Ti₂Pt₃Ni₃ (#47), [010] axis strained uniaxially by -1% by r2SCAN → longest Pt bond length in the first coordination shell 2.723 Å, ⟨ε_⊥⟩ 0.350 %
NaLuRhSb (P4222) by mBEEF (remark: doubtful: it includes the strain energy of another functional's geometry) → ΔH_f -0.5 eV atom⁻¹
FeCoAl (P63/mmc) by PBEsol+SOC → computed E_gap 0.0 eV
BePb4S3Se2 (I4/mmm) by PBEsol → electron effective mass 0.55 m₀
TaSn₃S₂Se₆ (#156) by r²SCAN+rVV10 → ΔH_f -0.6 eV atom⁻¹
ScTiFe₂C (#123) by PBEsol → B_0 197 GPa
BaCa₄Te₃Se₂ (#8), biaxially strained by +2.4% in the (010) plane by PBEsol → volume 32 Å³/atom
AgLaPt₂Al₂ (#164) by SCAN+rVV10 → electronic density of states near the Fermi level (within about 0.2 eV) 0.482 states/eV per atom
RhCoNi₂Al₄ (#38) by HSE06 → net spin moment 0.2 μB per atom
Ag₂CdCl₄ (#12), constrained to the K₂CdCl₄ lattice by PBEsol+D3(BJ) → computed E_g^dir 2.156 eV
GaB₂P₂Sb (#156) by MS2 → computed E_gap 0.6 eV
Fe₆BN₂ (#162), at 15 GPa by vdW-DF-cx → electronic density of states near the Fermi level (within about 0.2 eV) 1.110 states/eV per atom, spin polarization around the Fermi energy -45.86 %, maximum atom-resolved spin moment 1.398 μB
CuZnGa₂ (#63), biaxially strained by -1% in the (010) plane by HSE06 → volume 16 Å³/atom
Ba₃As₂O₈ (#166), constrained to the Ba₃Nb₂O₈ lattice by HSE06 → average nearest-neighbor distance ⟨d_NN⟩ 1.916 Å, average distance from the As site to its 4 nearest neighbors 1.707 Å
Pt₂NiCoAl₆ (#156) by vdW-DF2 (remark: doubtful: it includes the strain energy of another functional's geometry) → ΔH_f -0.7 eV atom⁻¹
ordered Cr₃Sn₀.₅Si₀.₅ (#147) by r2SCAN → ΔH_f 0.2 eV atom⁻¹
MoPt3 (Pm-3m), +1.5% biaxial strain in the (001) plane, other dimensions held by HSE06 → electronic density of states near the Fermi level (within about 0.2 eV) 0.556 states/eV per atom, spin polarization around the Fermi energy 72.27 %, maximum atom-resolved spin moment 1.956 μB, E_strained − E_unstrained 11.85 meV/atom, half-trace of the in-plane stress tensor (compression negative) 7.940 GPa
half-Heusler TiPtGe (#216), (110) in-plane biaxial strain of +2.4%, no out-of-plane cell relaxation by MS2 (remark: doubtful) → electron effective mass 0.59 m₀
Cd₂Mg₆S₅Te₃ (#156) by PBEsol → electron effective mass 0.21 m₀
Ca₂PbO₄ (#139), constrained to the Ca₂ZrO₄ lattice by HSE06 → electron effective mass 0.39 m₀
Ir₂Cu₂Al₃ (#107) by r2SCAN → volume 13 Å³/atom
La2PbI2 (R-3m), -1% biaxial strain in the (001) plane by M05-2X → computed E_g^dir 2.997 eV, median of the energy distribution of optical transitions 5.949 eV
SnCN₂ (#166) by PET-OMAD-S (machine-learned potential) → volume 16 Å³/atom
Co₆NiTa₂Si₂ (#156) by r2SCAN → ΔH_f -0.1 eV atom⁻¹